Computed values

r2SCAN meta-GGA run on Li₄CaAs₂ (space group No. 194), temperature: 600, doping: 20 finished: n-type Fermi surface complexity factor Nv*K* at 10²⁰ cm⁻³ and 600 K = 3.9, thermoelectric power factor (PF) anisotropy ratio, best/worst axis, with electron doping optimized for the best axis (T = 600 K) = 2.2, Fermi surface complexity factor at 600 K for a hole concentration of 10²⁰ cm⁻³ = 0.9, best-to-worst-axis S²σ ratio at 600 K, at the hole concentration that maximizes the best-axis S²σ = 2.1
r2SCAN meta-GGA run on kesterite-type Cu₂ZnSnSe₄ finished: n-type Fermi surface complexity factor Nv*K* at 10²⁰ cm⁻³ and 600 K = 1.7, Fermi surface complexity factor at 600 K for a hole concentration of 10²⁰ cm⁻³ = 3.0, ratio of best-axis to polycrystalline power factor (p-type) = 1.01